Calculated properties

Formula & Space group & System & Theory & Remark & Result \\
\hline
alpha-Al$_2$O$_3$ & No. 167 & Cl$_{O}$–O$_{i}$ complex, charge 0, spin 1/2, about C1 symmetry, nucleus: O with 3 Al at 1.81 to 1.98 Å and 1 O at 1.86 Å, part of the defect, 1.86 Å from the atom with the most spin & r2SCAN on HSE06 geometries & this charge is never the stable one; in a test radical the isotropic part was over 25% off the all-electron value & isotropic hyperfine interaction with the oxygen-17 nucleus -91.9 MHz; A$_{dip}$(¹⁷O) (A∥ = A$_{iso}$ + 2A_dip) -80.7 MHz \\
Fe(110) with an adatom & - & reaction Fe* + 2 Hhfac(g) → Fe(hfac)2(g) + H2(g) at the added Fe atom (originally bonded to 4 Fe), 1.44 nm² cell & RPBE//r2SCAN+rVV10 & not checked against measurements & overall energy of reaction per atom etched -0.63 eV \\